Computed values

## bare Al(111) surface, ordered monolayer of the carboxylic acid C3H6O2 (R-COOH → RCOO* + ½ H2, R = ethyl), molecules packed at 4.15 per nm², 2 to a cell
BEEF-vdW on rev-vdW-DF2 geometries results
remark: not checked against measurements
substrate workfunction (WF) before SAM deposition: 4.27 eV

## cluster of 4 gold atoms on hydroxylated monoclinic HfO$_{2}$($\bar{1}$11) with terminal and bridging OH densities of 2.3 and 2.3 per nm², not reacted with the substrate
HSE06+D3(BJ)//r2SCAN+rVV10 results
remark: the same calculation in r2SCAN+rVV10 missed its lab check
flat-lying to heaped or upright conversion energy: 0.49 eV

## O vacancy near the interface of a-HfO$_{2}$ on ML MoS$_{2}$, interface 2, depth 3.0 Å into a-HfO$_{2}$, 4 hafnium neighbors
TASK results
remark: one site in one model; shallow levels aren't counted; a nearby site is lower; a lower state of another sort isn't counted; a lower structure may be missing
stable charge state q for all Fermi levels in the gap of the MoS$_{2}$ monolayer: 2 e

## baddeleyite (zirconium(IV) oxide), ruthenium on the zirconium site (Ru$_{Zr}$), charge 0, spin 1, about C1 symmetry, nucleus: O with 1 Ru at 2.02 Å and 2 Zr at 2.12 to 2.18 Å, 2.02 Å from the atom with the most spin
r2SCAN on HSE06 geometries results
remark: in a test radical the isotropic part was over 25% off the all-electron value
isotropic ¹⁷O hyperfine constant A$_{iso}$: -3.98 MHz
¹⁷O anisotropic hfi parameter (A∥ − a)/2: -5.81 MHz

## dissociation of one N(CH$_{3}$)$_{2}$ ligand from adsorbed Al(N(CH$_{3}$)$_{2}$)3, giving Al(N(CH$_{3}$)$_{2}$)2* and N(CH$_{3}$)$_{2}$*, on Al/Sc-terminated Al$_{3}$Sc(111) at a Cl precoverage of 6.9 nm⁻², periodic surface cell of 2.03 square nanometres
harmonic transition-state theory on optB88-vdW//rev-vdW-DF2 results
remark: the same calculation in rev-vdW-DF2 missed its lab check on clean surfaces' barriers; may be too fast, as any rise to the separated fragments isn't counted
log10 of the reactive sticking coefficient at 300 °C, neglecting site blocking by the layer: -0.6

## Ga$_{2}$O$_{3}$ with an amorphous structure, O atom (bonded to 3 Ga; 3.05 Å from the defect) at an O vacancy with one H 2.1 Å away (charge -1; as H on metal; the missing O was bonded to 3 Ga; the metals nearest to the vacant site are Ga at 1.4 Å, Ga at 1.6 Å, Ga at 2.2 Å, Ga at 3.2 Å and Ga at 3.6 Å)
DFT (r2SCAN) results
remark: such values missed their lab check; a learned potential made the glass; metals trap two of the electrons
¹⁷O quadrupolar coupling constant C_Q: 5.63 MHz
electric-field-gradient (EFG) asymmetry η: 0.57

## alpha-aluminum(III) oxide in No. 167, silicon–lanthanum complex (Si$_{Al}$–La$_{Al}$), lowest-energy structure taken separately for each charge
hybrid DFT (HSE06) results
remark: not checked against measurements
lowest eigenvalue of the elastic dipole tensor in charge state -1, with the Fermi level at the VBM (positive for lattice expansion): 30.0 eV
P$_{2}$ (principal elastic dipole components ordered P$_{1}$ ≤ P$_{2}$ ≤ P$_{3}$, positive = expansive), q = -1, E$_{F}$ = E$_{VBM}$: 50.8 eV
largest principal value of the elastic dipole tensor in charge state -1 with the Fermi level at the VBM (positive for lattice expansion): 57.4 eV

## amorphous InGaZnO$_{4}$ surface carrying 6.9 × 10¹⁴ OH/cm², band of the Al-O stretch of OH bonded to Al and In (one mode per cell) at the reacting site before the step O-AlCl2* + H2O → O-AlCl(OH)* + HCl (earlier: AlCl3 monomer binds at O-H and loses Cl as HCl), slab model with a cell area of 1.2 nm²
rev-vdW-DF2 results
remark: not checked against measurements; one small patch, and a learned potential made the glass
IR intensity per cell with the field normal to the surface: 41 km/mol

## Al vacancy near the heterointerface of Al$_{0.25}$Ga$_{0.75}$N grown pseudomorphically on GaN(0001), 6.1 Å deep in Al$_{0.25}$Ga$_{0.75}$N, from interface 2 (N-polar (000$\bar{1}$) GaN against Al$_{0.25}$Ga$_{0.75}$N), 4-fold N coordinated
DFT (r2SCAN) results
remark: one site in one model; one charge is only metastable; the defect moves or rebonds away from this site; the same calculation in HSE06 missed its lab check
trap energy E$_{T}$ − E$_{V}$ for the +4/+3 transition, with respect to the GaN valence band: -0.54 eV

## NiSi in Pnma, Br migration by the interstitial mechanism, at rest Br takes a site of Si and pushes that atom out, in the fastest direction, along [010], under 1 bar of Br2, as if the solution stayed dilute and no compound formed
r2SCAN+rVV10 + harmonic transition-state theory on rescaled r2SCAN geometries and vibrations results
remark: not checked against measurements; the small cell strains the interstitial, raising its energy; the small cell strains the saddle, raising its energy; one saddle of the network is mostly a move of host atoms, with an assumed prefactor; reaching this path from the most stable site may cost more
log10 permeability in atoms/(m·s) at 100 °C: -82.8
log10 permeability in atoms/(m·s) at 400 °C: -38.3
log10 permeability in atoms/(m·s) at 800 °C: -17.6

## cleavage of the Sn–O bond by aqueous OH⁻ in the Sn(OH)F$_{2}$-OSn(OH)$_{3}$ cluster model of SnO$_{2}$, explicit solvation by 3 extra waters, 1 molar etchant, hydrolytic mechanism
ωB97M-V/SMD//B3LYP-D4 results
remark: this method missed its lab check; the metal has fewer neighbors than in many solids, so may react far more easily than its film; the metal may hold too few waters; ωB97M-V's barriers on metals are below measured ones; forms with a further bridge, which can be much lower, were left out
ΔE‡_elec(gas) contribution to ΔG‡ (25 °C): 39.7 kJ mol⁻¹
continuum solvation component of the Gibbs free energy barrier at 25 °C: 12.1 kJ mol⁻¹
ΔZPVE term in ΔG‡ (25 °C): 1.1 kJ mol⁻¹
thermal enthalpy part of the Gibbs energy barrier at 25 °C: -1.5 kJ mol⁻¹
entropic contribution (−TΔS‡) to the Gibbs free energy of activation at 25 °C: 2.2 kJ mol⁻¹

## tetragonal germanium(IV) oxide, calcium interstitial defect (Ca$_{i}$), in the energetically most favorable arrangement on its migration route
DFT (r2SCAN) results
remark: a rival form or path lies close; not checked against measurements
lowest eigenvalue of the elastic dipole tensor in charge state +2, with the Fermi level at the VBM (positive for lattice expansion): 28.1 eV
P$_{2}$ (principal elastic dipole components ordered P$_{1}$ ≤ P$_{2}$ ≤ P$_{3}$, positive = expansive), q = +2, E$_{F}$ = E$_{VBM}$: 36.1 eV
largest principal value of the elastic dipole tensor in charge state +2 with the Fermi level at the VBM (positive for lattice expansion): 49.3 eV

## silicon (100) surface in the 2×1 reconstruction with one fluorine atom bonded to each dimer atom, C atom (in C2H6N; bonded to 3 H and N; one of 2 alike) of reacted Ti(NMe2)4 (split into C6H18FN3Ti (with F from the slab, with no bond to the surface) and C2H6N (on Si)), adsorbate coverage of 0.85 per nm²
PBEsol ΔSCF on r2SCAN+rVV10 geometries results
remark: its lab check passed, but had no case like this; other products may be lower
BE(C 1s) relative to E$_{vac}$ of the surface prior to adsorption (single-line experimental calibration): 291.11 eV

## organosilicate glass (SiCOH) with CH2 as a quarter of its bridges (modelled as Si32C16O48H32), reaction Si-O + H2S → Si-SH + H-O of one molecule with one Si-O bond, at one 1.63 Å bond picked for a low transition state, with the attacked Si bonded to 3 O and 1 C, and the leaving O to 2 Si at an angle of 138° to the bond
PBE0-D3(BJ) on r2SCAN+rVV10 geometries results
remark: not checked against measurements; the glass is a bond-switching model
initial-state energy (molecule next to the bond) referenced to the free gas and the bare glass: -0.51 eV

## Ta(110) with a terrace Cl coverage of 0.8 nm⁻², etch step *TaCl + *Cl → TaCl2(g) (the Ta is an adatom, and takes Cl from the terrace), in-plane supercell area: 1.23 nm2
r2SCAN+rVV10 results
remark: not checked against measurements; a higher saddle may lie on the way
activation barrier: 0.32 eV

## monoclinic Ni$_{3}$Sn$_{4}$ in No. 12
r2SCAN+SOC results
remark: not checked against measurements
G/A (ballistic) across (111): 0.565 ×10¹⁵ S/m²
ballistic conductance per area, mean over all planes: 0.524 ×10¹⁵ S/m²

## hydroxylated bixbyite Y$_{2}$O$_{3}$(111) (3.1 bridging OH/nm²) after adsorption of 3.1 HCl/nm², reaction HCl(g) → HCl(surface, split or whole), in-plane supercell area: 1.94 nm2
rev-vdW-DF2//r2SCAN+rVV10 results
remark: not checked against measurements; a rebuilt layer, which a real surface needn't reach
mean reaction energy between zero coverage and this coverage: -2.16 eV
avg. reaction energy, initial coverage 2.1 nm⁻², final coverage as stated: -1.87 eV

## amorphous gallium zinc oxide with an atomic Ga:Zn ratio of 2:1, H atom (of a hydroxyl; nearest O at 0.969 and 2.46 Å; its O has Ga at 1.87 Å (which has 4 O), Ga at 1.96 Å (3 O)) at an O vacancy holding two H (charge +2; as one H on metal and a hydroxyl; the missing O was bonded to 2 Ga and 1 Zn; nearest metals Ga at 1.8 Å, Ga at 1.9 Å, Zn at 3.2 Å, Ga at 3.4 Å and Ga at 3.5 Å)
DFT (r2SCAN) results
remark: such values missed their lab check, which had only other elements; a learned potential made the glass
²H C_Q: 0.288 MHz
electric-field-gradient (EFG) asymmetry η: 0.07

## gas-phase dissociation SbMe2(NHtBu)⁻ → SbMe(NHtBu) + CH3⁻
ωB97M-V//ωB97X-D3(BJ) results
remark: not checked against measurements; the ion is at best metastable
dissociation energy at 0 K: 1.70 eV

## zircon (ZrSiO$_{4}$), vacancy–fluorine complex (v$_{O}$–F$_{O}$), charge 0, spin 1/2, about Cs symmetry, nucleus: F with 2 Zr at 2.09 to 2.28 Å and 1 Si at 2.33 Å, part of the defect, 2.33 Å from the atom with the most spin
DD-PBE0 on HSE06 geometries results
remark: this charge is never the stable one
¹⁹F isotropic hyperfine interaction A$_{iso}$: 398 MHz
axial component b of the fluorine-19 hyperfine interaction (A∥ = a$_{iso}$ + 2b): 46.7 MHz
local spin population from Voronoi analysis: 0.056 electrons

## amorphous gallium zinc oxide with an atomic Ga:Zn ratio of 1:5, O atom (of a hydroxyl; neighbours Ga at 1.89 Å (which has 4 O), Zn at 2.10 Å (3 O), Zn at 2.44 Å (5 O); H at 0.995 Å; 1.0 Å from the defect) at an O vacancy holding two H (charge +2; as one H on metal and a hydroxyl; the missing O was bonded to 4 Zn; nearest metals Zn at 1.9 Å, Zn at 2.0 Å, Zn at 2.4 Å, Zn at 2.7 Å and Zn at 3.5 Å)
HSE06 on r2SCAN geometries results
remark: such values missed their lab check; a learned potential made the glass
¹⁷O quadrupolar coupling constant C_Q: -5.09 MHz
electric-field-gradient (EFG) asymmetry η: 0.68

## amorphous gallium zinc oxide with an atomic Ga:Zn ratio of 1:2, O atom (bonded to 2 Ga and 2 Zn at 1.86 to 2.40 Å), defect-free quenched configuration #3
HSE06 on r2SCAN geometries results
remark: such values missed their lab check; a learned potential made the glass
¹⁷O quadrupolar coupling constant C_Q: 3.60 MHz

## Cu diffusion along the coincidence interface of Ru(0001) with two sheets of graphene, 13:16 coincidence cell, 13.9° rotation, graphene strained -1% and -1%
r2SCAN+rVV10 results
remark: the same calculation in r2SCAN missed its lab check; an idealized interface
activation energy Q for diffusion parallel to [2$\bar{1}$$\bar{1}$0], incl. any defect formation: 3.20 eV
activation energy Q for diffusion parallel to [01$\bar{1}$0], incl. any defect formation: 3.20 eV
minimum activation energy over directions, referenced to bulk diffusion: -1.76 eV
activation energy of the triple product sδD_gb minus that of bulk diffusion (easiest direction): -2.76 eV

## Si$_{0.5}$Ge$_{0.5}$(100)-2×1 with one Cl saturating the dangling bond of each dimer atom, etch step (*Si)2SiCl2 → the surface without it + SiCl2(g) (SiCl2 leaving; once the site has reacted with 1 HCl), at the Si that starts bonded to Cl at 2.06, Cl at 2.07, Si at 2.36 and Si at 2.38 Å, whose 2.36 Å bond breaks, whose 2.38 Å bond breaks, 1.22 nm² cell
rev-vdW-DF2//r2SCAN+rVV10 results
remark: not checked against measurements; includes the strain of a crowded layer; one random arrangement of the alloy; other bonds change too
reaction energy to the adsorbed products, before desorption: 1.69 eV